Simulation summary

PBE gives cubic lutetium dihydride (110) (7.0 Å thin film) a density of states within about 0.2 eV of the Fermi level of 0.252 states/eV per atom.
PBE predicts that epsilon-FeSi-type nickel monosilicide (001) (9.0 Å thin film) has a density of states within about 0.2 eV of the Fermi level of 0.341 states/eV per atom.
PBE predicts that NiPtFe2 (110) (Pmmm, #47) (8.6 Å thin film) has a density of states within about 0.2 eV of the Fermi level of 0.893 states/eV per atom, a spin polarisation near the Fermi level of -63.99 % and a largest spin moment on one atom of 2.934 μB.
LDA predicts that NiPtGe2 (010) (P21/m, #11) (7.2 Å thin film) has a density of states within about 0.2 eV of the Fermi level of 0.495 states/eV per atom.
WC predicts that NbTiC2 (P4/mmm, #123) has a density of states within about 0.2 eV of the Fermi level of 0.317 states/eV per atom and a mean Fermi velocity of 6.276 10⁵ m/s.
BLYP predicts that rock salt titanium carbide (Fm-3m, #225) has a density of states within about 0.2 eV of the Fermi level of 0.151 states/eV per atom and a mean Fermi velocity of 5.586 10⁵ m/s.
PBEsol predicts that Cu2AgWTi (110) (I4mm, #107) (7.7 Å thin film) has a density of states within about 0.2 eV of the Fermi level of 0.947 states/eV per atom.
PBE predicts that Al3Cu2 (10-10) (P-3m1, #164) (3.6 Å thin film) has a density of states within about 0.2 eV of the Fermi level of 0.568 states/eV per atom.
PBEsol gives the (100) surface of Nb2W3Mo2 (C2/m) (4.9 Å film) a density of states within about 0.2 eV of the Fermi level of 1.351 states/eV per atom.
PBEsol gives δ-tungsten mononitride (11-20) (9.9 Å thin film) a density of states within about 0.2 eV of the Fermi level of 0.454 states/eV per atom.
PBE predicts that Pb2CGe (11-20) (R3m, #160) (8.1 Å thin film) (remark: doubtful: the cells may differ in a second way, such as a distortion that only some of them made, so their differences needn't come from the stated change) has a density of states within about 0.2 eV of the Fermi level of 0.331 states/eV per atom.
LDA gives a 2D form of Hf3S5Te (Cm, #8) (1L) (remark: doubtful) a density of states within about 0.2 eV of the Fermi level of 0.126 states/eV per atom.